Computed values

[DFT (r2SCAN)] hexagonal LaGa₂ (space group P6/mmm): lowest Γ-point phonon frequency excluding acoustic modes (imaginary reported as negative) = 56.58 cm⁻¹
[DFT-LDA] tetragonal Co₂GeSi (space group P4/mmm): computed E_gap = 0.00 eV
[DFT-LDA] rhombohedral CoNiSi₂Bi₂ (space group R3m): atomic volume = 17.8 Å³ per atom
[hybrid DFT (HSE06)] ZrS₂ (zirconium disulphide), nanosheet, +1% uniaxial strain along the shortest lattice vector: computed lowest direct bandgap = 2.558 eV
[DFT (PBEsol)] monoclinic Pb₃Zr₂TiO₉ (space group Pm): cell length a = 4.212 angstrom, b-axis lattice constant = 4.055 angstrom, unit cell dimension c = 12.18 angstrom, crystallographic density Dx = 7.954 g/cm3, ⟨dNN⟩ = 2.049 angstrom, ∠(a, c) of the conventional cell = 91.11 deg
[DFT (r2SCAN)] dhcp aluminium: lowest Γ-point phonon frequency excluding acoustic modes (imaginary reported as negative) = 98.62 cm⁻¹
[PET-OMat-S (machine-learned potential)] hexagonal NiFe (space group P6̄m2), sheared by +1.5% between the [11̄00] and [0001] axes: strain energy Es = 0.525 meV atom⁻¹, shear stress τ = 0.989 GPa
[DFT (PBEsol)] orthorhombic TaWN₂ (space group Imm2): average DOS within approximately ±0.2 eV of the Fermi level = 0.352 states/eV per atom, ⟨vF⟩ = 5.413 10⁵ m/s
[DFT (PBE)] WNbCN (space group R3m): atomic volume = 10.9 Å³ per atom
[DFT (PBEsol)] orthorhombic Ba₂SrSn₃O₉ (space group Cmmm): conduction-band effective mass = 0.17 mₑ
[DFT (r2SCAN)] rhombohedral BaCr₂Mo₂O₁₁ (space group R3̄m): largest single-site spin moment (m_max) = 1.570 μ_B
[DFT (PBE)] L10 PdFe, without spin polarization: average DOS within approximately ±0.4 eV of the Fermi level = 2.166 states/eV per atom
[rVV10] orthorhombic SbBN₂ (space group Pmma): crystallographic density Dx = 4.938 g/cm3, ⟨dNN⟩ = 1.624 angstrom, cell length a = 6.369 angstrom, b-axis lattice constant = 2.834 angstrom, unit cell dimension c = 5.985 angstrom, ⟨dNN⟩ (Sb site, 3-fold coordination) = 2.186 angstrom
[r2SCAN+rVV10] hexagonal MoSSe (space group P6̄m2) (remark: doubtful: it includes the strain energy of another functional's geometry): E_f = -0.88 eV atom⁻¹
[DFT (PBEsol)] Fe5Co2Pd2Ni (space group Amm2), -2% uniaxial strain along [100]: average DOS within approximately ±0.2 eV of the Fermi level = 0.838 states/eV per atom, spin polarisation of the electronic states near the Fermi level = -61.67 %, largest single-site spin moment (m_max) = 2.763 μ_B, strain energy Es = 2.764 meV atom⁻¹, uniaxial stress σ (positive in tension) = -3.545 GPa
[PET-OMat-S (machine-learned potential)] rhombohedral Na₆CSe (space group R3̄m) (remark: without LO-TO splitting): top zone-centre optical mode = 397 cm⁻¹
[MACE-MPA-0 (machine-learned potential)] rhombohedral Co₅Ga₃Al₂ (space group R3̄m): lowest Γ-point phonon frequency excluding acoustic modes (imaginary reported as negative) = 108.4 cm⁻¹
[DFT (r2SCAN)] rhombohedral LaYAl₂O₆ (space group R32): E_f = -3.66 eV atom⁻¹
[DFT-LDA] hexagonal MgBi (space group P6̄m2): atomic volume = 26.5 Å³ per atom
[r2SCAN+rVV10] trigonal In₄N₃As (space group P3m1) (remark: doubtful: it includes the strain energy of another functional's geometry): E_f = -0.06 eV atom⁻¹
[DFT (PBEsol)] double perovskite K₂AgSbCl₆, at p = 2 GPa (remark: without LO-TO splitting): top zone-centre optical mode = 311 cm⁻¹
[DFT (PBEsol)] hexagonal Mo₃Ir₃Ge₂Si (space group P6̄): crystallographic density Dx = 13.12 g/cm3, ⟨dNN⟩ = 2.441 angstrom, cell length a = 6.236 angstrom, unit cell dimension c = 3.901 angstrom, ⟨dNN⟩ (Ir site, 12-fold coordination) = 2.746 angstrom
[DFT (PBEsol)] rhombohedral MgCdSnGeO₆ (space group R3): atomic volume = 11.0 Å³ per atom
[DFT (PBEsol)] Cs2NaScCl6 (space group P4/mmm), at 8 GPa: computed lowest direct bandgap = 3.152 eV
[DFT (r2SCAN)] GaAlAsBi (space group Pmm2): E_f = -0.22 eV atom⁻¹
[hybrid DFT (HSE06)] trigonal ScInGaN₃ (space group P3m1), -2.4% biaxial strain in (101̄0), no Poisson relaxation: computed lowest direct bandgap = 3.257 eV
[PET-OMat-S (machine-learned potential)] NaCl-type scandium monoselenide: polycrystalline shear modulus in the Voigt-Reuss-Hill approximation = 29.86 GPa, Hill-averaged Young's modulus = 79.83 GPa, elastic constant C11 = 180.5 GPa, elastic constant C12 = 31.89 GPa, elastic constant C44 = 14.46 GPa, Poisson's ratio νH in the Hill approximation = 0.337
[PET-OMat-S (machine-learned potential)] orthorhombic Ni₃AgCu₂Sn₂ (space group Pmm2), biaxial ε∥ = +3.6%, (001) plane: atomic volume = 14.8 Å³ per atom
[DFT (PBE)] Ta2O5 (space group Pbam), +1.12% shear strain between [010] and [100] (remark: doubtful): hole eff. mass (directional harmonic avg.) = 4.814 mₑ
[optB86b-vdW] anatase titanium(IV) oxide: hole eff. mass (directional harmonic avg.) = 1.437 mₑ; vs lab value: hole mass = 0.8 m_e (anatase)
[SevenNet-l3i5 (machine-learned potential)] trigonal CdZnSeTe (space group P3m1): lowest Γ-point phonon frequency excluding acoustic modes (imaginary reported as negative) = 38.46 cm⁻¹
[DFT (PBE)] tetragonal Mg₂SSe (space group P4̄m2), biaxial ε∥ = -2%, (001) plane: computed lowest direct bandgap = 2.513 eV